First-principles data

We ran r2SCAN on r2SCAN+rVV10 geometries on a free-standing (111) slab of monoclinic (P21/c) HfO2 with 5 cation layers (with 1 adsorbed HCl per face in a 49 Å² surface unit cell) (remark: not checked against measurements; sensitive to the arrangement of H) and found that its abs(E_vac(top face) − E_vac(bottom face)) is 0.00 eV.
When a free-standing (010) slab of monoclinic (P21/c) ZrO2 with 6 cation layers (with 2 adsorbed HF per face in a 27 Å² surface unit cell) is calculated with PBEsol on r2SCAN+rVV10 geometries (remark: not checked against measurements; sensitive to the arrangement of H), the abs(E_vac(top face) − E_vac(bottom face)) is 0.00 eV.